We ran r2SCAN meta-GGA on Au (110) (space group Fm3̄m) (terminated by Au over Au) and found that its outer atoms move out from slab middle (Au) is -0.12 Å.
We ran r2SCAN meta-GGA on the (100) surface of L10 CoNi (space group P4/mmm) (ending in half a plane of Co over Ni) and found that its outer atoms move out from slab middle (Co) is -0.15 Å.